Calculated properties

At the HSEsol level, Cr6SnP in No. 200 shows a volume of 12.0 Å³ per atom.

At the PBEsol+D3 level, B2 strontia (at 10 GPa) shows a mean electron effective mass of 0.44 electron masses. As measured, SrO (Fm-3m) at ambient pressure has an electron mass of 0.77 m_e (polaron, Hall mobility).